With r2SCAN, we obtain for orthorhombic ThRuHg [Cmcm] a states at the Fermi level per eV per atom of its element (Th 6d) of 0.45, a states at the Fermi level per eV per atom of its element (Th 5f) of 0.16, a states at the Fermi level per eV per atom of its element (Ru 4d) of 0.39 and a states at the Fermi level per eV per atom of its element (Hg 5d) of 0.007. With r2SCAN, we obtain for tetragonal hafnium diarsenide [I4/mcm] a states at the Fermi level per eV per atom of its element (Hf 5d) of 0.23, a states at the Fermi level per eV per atom of its element (As 4s) of 0.005 and a states at the Fermi level per eV per atom of its element (As 4p) of 0.084. Calculations on TaWPd6 [Pmm2] with r2SCAN yield a states at the Fermi level per eV per atom of its element (Ta 5d) of 0.59, a states at the Fermi level per eV per atom of its element (W 5d) of 1.43 and a states at the Fermi level per eV per atom of its element (Pd 4d) of 0.25. Calculations on Co3Ni4Pt4 [Immm] with r2SCAN yield a states at the Fermi level per eV per atom of its element (Co 3d) of 1.01, a states at the Fermi level per eV per atom of its element (Ni 3d) of 1.14 and a states at the Fermi level per eV per atom of its element (Pt 5d) of 0.38.